DFT results

Task: estimate the RPBE//r2SCAN+rVV10 result for the etch step (*O)2SiF2 + HF(g) + HF(g) → (*O)SiF3 + *OH + HF(g) (HF breaking the Si-O back bond, with a second HF as the proton's relay; once the site has reacted with 1 HF) on amorphous SiO2 with 1.4 free OH per nm² (at the Si that starts bonded to F at 1.58, F at 1.58, O at 1.59 and O at 1.61 Å, whose 1.59 Å bond breaks, 1.45 nm² cell) (remark: not checked against measurements; one patch of a glass that a learned potential made; one site of one small amorphous model; the surface is metastable, as it has a lower form).
Answer: energy of co-adsorption of both molecules prior to reaction (exothermic negative) -0.34 eV